Calculated properties

Formula; Symmetry; Case; Theory; Remark; Electronic DOS in a window of about ±0.2 eV centered on the Fermi energy [states/eV per atom]
BaPt2Al2; No. 129; -; HSE06; -; 0.476
Rh2Pd3; R-3m; (10-11) surface, 9.4 Å film; PBEsol; -; 1.707
Zr6RuIn; No. 148; (10-10) surface plane, t_film = 11.7 Å; optB88-vdW; -; 1.182
MgYRh; Pnma; (010) surface, 8.1 Å film; PBEsol; doubtful; 0.570